Compound; Case; Method; Remark; E_seg relative to a substitutional site in bulk IrAl (negative if bound) [eV]
Zn substituting for Al at the Σ3 (112)[1-10] symmetric tilt grain boundary in CsCl-type IrAl; substituting on the most compressed Al site, one solute atom per 0.88 nm²; r2SCAN; not checked against measurements; 0.22